Simulation summary

Ta2O5 [Cmmm], N substituting for O (site 1 of 3), 10% N
functional: WC
net spin moment of the cell: 1 μB
largest spin moment on one atom: 0.578 μB

MnAs2O6 [P-31m, #162], neutral arsenic vacancy, 27 atoms per supercell
functional: r²SCAN
net spin moment of the cell: 10 μB
largest spin moment on one atom: 3.142 μB

MnSe [P-3m1], neutral Se vacancy, 36-atom cell
functional: PBEsol
net spin moment of the cell: 0.000 μB
largest spin moment on one atom: 4.016 μB

TiSnS3Se [P3m1, #156], arsenic atom occupying a selenium lattice site, 1 out of 4
functional: PBE0
remark: doubtful
net spin moment of the cell: 0.002 μB
largest spin moment on one atom: 0.004 μB

2H-molybdenum diselenide, antimony atom occupying a molybdenum lattice site, doped at 1 in 8, biaxially strained by +3% in the (0001) plane
functional: LDA
remark: doubtful: the moment doesn't fit the electron count, so bands are partly filled on this k-mesh
net spin moment of the cell: 0.782 μB
largest spin moment on one atom: 0.228 μB

ScAl2N3 [P63mc, #186], neutral nitrogen vacancy (next to 1 Al and 3 Sc), 48 atoms per supercell
functional: r²SCAN
net spin moment of the cell: 1 μB
largest spin moment on one atom: 0.079 μB

ordered Na0.75Li0.25I [P-43m, #215], cadmium atom occupying a lithium lattice site, 1 out of 4
functional: PBEsol
net spin moment of the cell: 1 μB
largest spin moment on one atom: 0.317 μB

La2Ti2O7 [Cmc21], N substituting for O (site 2 of 7), 3.57% N
functional: PBEsol
net spin moment of the cell: 1 μB
largest spin moment on one atom: 0.505 μB

ordered Hf0.75Zr0.25O2 [P-4m2, #115], neutral zirconium vacancy, 48 atoms per supercell
functional: PBEsol
net spin moment of the cell: 4 μB
largest spin moment on one atom: 0.577 μB

InGaO3 [R3c, #161], neutral gallium vacancy, 40 atoms per supercell
functional: LDA
net spin moment of the cell: 2.999 μB
largest spin moment on one atom: 0.290 μB

BaSr3F8 [Pm-3m], Cs substituting for Sr, 1 in 6
functional: PBEsol
net spin moment of the cell: 1 μB
largest spin moment on one atom: 0.078 μB

ordered Ti0.5Zr0.5S1.5Se0.5 [P3m1, #156], vanadium atom occupying a zirconium lattice site, 1 out of 4
functional: LDA
remark: doubtful: the moment doesn't fit the electron count, so bands are partly filled on this k-mesh
net spin moment of the cell: 0.784 μB
largest spin moment on one atom: 0.725 μB

ordered Hf0.5Ti0.5O2 [Cm, #8], neutral hafnium vacancy (site 2 of 2), 36 atoms per supercell
functional: PBE
remark: doubtful
net spin moment of the cell: 4 μB

Cu2PtWO6 [R-3, #148], neutral copper vacancy, 40 atoms per supercell
functional: PBEsol
remark: doubtful
net spin moment of the cell: 1 μB

CuCrGe2O6 [R3], Ti substituting for Cr, 1 in 4
functional: LDA+U
net spin moment of the cell: 10 μB
largest spin moment on one atom: 3.146 μB

ordered Ge1.5Si1.5N4 [P-6, #174], carbon atom occupying a nitrogen lattice site (next to 3 Ge), 1 out of 16
functional: optB86b-vdW
net spin moment of the cell: 1 μB
largest spin moment on one atom: 0.370 μB

Li2SrGeS4 [I-42m], Cl substituting for S, under +0.8% of biaxial strain in the (001) plane, 6.25% Cl
functional: LDA
net spin moment of the cell: 0.926 μB
largest spin moment on one atom: 0.159 μB

BiSbTe2 [P3m1, #156], neutral bismuth vacancy (site 1 of 3), 36 atoms per supercell
functional: PBE+D3
remark: doubtful
net spin moment of the cell: 0.005 μB
largest spin moment on one atom: 0.001 μB

ordered W0.5Mo0.5Se2 [Pmma, #51], neutral molybdenum on the selenium site (next to 2 Mo and 1 W), 24 atoms per supercell
functional: r2SCAN+rVV10
net spin moment of the cell: 2 μB
largest spin moment on one atom: 1.702 μB

rhombohedral barium titanate, nitrogen atom occupying an oxygen lattice site, 1 out of 21
functional: r²SCAN
net spin moment of the cell: 1 μB
largest spin moment on one atom: 0.618 μB

MgTiGeO5 [Amm2, #38], gold atom occupying a magnesium lattice site (site 2 of 2), 1 out of 6
functional: r²SCAN
net spin moment of the cell: 1 μB
largest spin moment on one atom: 0.433 μB

GeSi11 [P3m1, #156], cobalt atom occupying a silicon lattice site (site 3 of 11), 1 out of 33
functional: PBE+U
remark: doubtful: the moment doesn't fit the electron count, so bands are partly filled on this k-mesh
net spin moment of the cell: 1.238 μB
largest spin moment on one atom: 0.943 μB

Al2NP [R3m, #160], germanium atom occupying a phosphorus lattice site, with 7.69% germanium
functional: r²SCAN
remark: doubtful
net spin moment of the cell: 0.969 μB

ordered Sc0.8In0.2N [I4/mmm, #139], cadmium atom occupying an indium lattice site, 1 out of 5
functional: LDA
remark: doubtful
net spin moment of the cell: 0.407 μB
largest spin moment on one atom: 0.088 μB